Computed values

Calculations on aluminium fluoride (space group Cmcm) with r²SCAN, quasi-harmonic to first order yield a mean linear thermal expansion at 300 K by r2SCAN of 11.0 10⁻⁶/K, a mean linear thermal expansion from 300 to 1000 K by r2SCAN of 13.6 10⁻⁶/K, a mean Grüneisen parameter at 300 K by r2SCAN of 0.66 and a thermal pressure coefficient at 300 K by r2SCAN of 1.65 MPa/K.